Task: estimate the r2SCAN+rVV10 result for the band of the antisymmetric deformation of SiH3 bonded to O (2 modes per cell) at the reacting site before the step O-SiH3* + H2O → O-SiH2(OH)* + H2 (earlier: SiH3(NiPr2) binds at O-H and loses NiPr2 as HNiPr2) on α-cristobalite SiO₂(101) slab bearing 4.9 single silanols (≡Si-OH) per square nanometer of surface (computational cell 1.6 nm² in area) (remark: such values missed their lab check in r2SCAN+rVV10).
Answer: intensity-weighted mean harmonic frequency 963 cm^-1 and harmonic frequency with H replaced by D 695 cm^-1

Task: estimate the r2SCAN+rVV10 result for the band of the Si-H stretch of SiH bonded to three Si (12 modes per cell) on Si(110), with one H on each top Si atom (1.3 nm² cell).
Answer: intensity-weighted mean harmonic frequency 2140 cm^-1, anharmonic wavenumber estimated from a Morse potential 2060 cm^-1 and harmonic frequency with H replaced by D 1539 cm^-1